Computed values

At the HSE06+D3(BJ) level, GdSI in Pmmn shows a net magnetization of 2.33 μB per atom.
At the DFT (PBEsol) level, Va_{F}^× (site 4 of 6) in CsF6GaSn in P1 (supercell of 27 atoms) shows a net spin magnetization integrated over the cell of 1 μB and a largest local magnetic moment (spin contribution) of 0.103 μB.
At the HSEsol level, the (100) surface of Sr2In2O5 in C2/m (4.8 Å film) shows a theoretical minimum direct band gap of 3.006 eV.
According to DFT (r2SCAN), MnO8Rh2Te in P2/m has an a-axis lattice constant of 4.478 Å, a length of lattice vector b of 6.131 Å and a length of lattice vector c of 4.586 Å.
At the DFT (r2SCAN) level, Co_{Pt} in Al4Pt2Ru in R-3m (1 of 8 replaced) shows an electronic density of states near the Fermi level (within about 0.4 eV) of 0.361 states/eV per atom.
At the TM level, Va_{Zn}^× (9-fold site) in Mg6SrZn4 in P-6m2 (supercell of 33 atoms) shows an electronic density of states near the Fermi level (within about 0.4 eV) of 0.401 states/eV per atom.
According to DFT (PBEsol), Ge_{Sn} in MoRh6Sn in P4/mmm (1 of 4 replaced) has an electronic density of states near the Fermi level (within about 0.4 eV) of 0.711 states/eV per atom.
According to DFT (PBEsol), GaO2Tl(010) in Ima2 (4.0 Å thick film) has a surface energy γ of 0.82 J/m^2.
According to r2SCAN+rVV10, Cr3Si in Pm-3n has an electronic density of states near the Fermi level (within about 0.4 eV) of 0.643 states/eV per atom.
According to HISS, a neutral Se vacancy (site 1 of 5) in a sheet of TiSn4S5Se5 (30-atom cell) has a theoretical maximum bandgap in the neighbourhood of the Fermi energy of 1.138 eV and a theoretical energy of the lowest unoccupied state relative to the highest occupied state of 1.138 eV.
According to hybrid DFT (HSE06), Cs2SbTl(010) in P2_1/m (7.1 Å thick film) has a theoretical minimum direct band gap of 0.753 eV.
At the DFT (r2SCAN) level, the (10-10) surface of Ag2V3S6Se in P-62m (9.4 Å film) (remark: doubtful) shows an average distance from each atom to its closest neighbor of 2.355 Å, a film thickness t from the outermost nuclear positions of 8.170 Å and a min. internuclear distance of 2.240 Å.
At the hybrid DFT (HSE06) level, Ga3In4Sb7 in I-4m2 shows a theoretical maximum bandgap in the neighbourhood of the Fermi energy of 0.338 eV and a theoretical energy of the lowest unoccupied state relative to the highest occupied state of 0.338 eV.
According to r2SCAN+rVV10, CrF6GaIn in C2 has a theoretical maximum bandgap in the neighbourhood of the Fermi energy of 1.501 eV and a theoretical energy of the lowest unoccupied state relative to the highest occupied state of 1.501 eV.
At the AK13 level, Hg_{Zn} in Cd2S3Zn in P6_3mc (1 of 6 replaced) shows a theoretical maximum bandgap in the neighbourhood of the Fermi energy of 2.467 eV and a theoretical energy of the lowest unoccupied state relative to the highest occupied state of 2.467 eV.
According to r2SCAN+D3(BJ), Ge substituting for As (site 3 of 5) in In2Ga6As5Sb3 in P3m1 (1 in 15) (remark: doubtful: it includes the strain energy of another functional's geometry) has a ΔE_sub of 0.94 eV.